r2SCAN+rVV10 run on Cu (110), bare, reaction MoCl5 → MoCl4* + Cl*, in-plane cell area 1.08 nm² (remark: the saddle may be that of another motion) finished: dTS(Mo–Cl) of the bond cleaved in the reaction = 4.07 Å, lower bound for the imaginary normal-mode frequency of the first-order saddle point = 21 cm⁻¹, ΔZPE‡ relative to the separated reactants = 0.00 eV
r2SCAN+rVV10 run on Ru (0001), bare, reaction NiCp2 → C10H9Ni* + H* (by C-H scission; NiCp2 = bis(cyclopentadienyl)nickel) at a full inhibitor layer of (dimethylamino)trimethylsilane (bound by SiMe3(NMe2) → SiC5H14N* + ½ H2; 1.9 per nm²), in-plane cell area 1.57 nm² (remark: not checked against measurements; the inhibitors move aside, over an unknown barrier; the top may be a constrained point on the way into the layer) finished: ETS relative to the separated reactants = 0.20 eV, TS energy on the inhibited surface relative to that on the uninhibited surface, each at its best site = 3.94 eV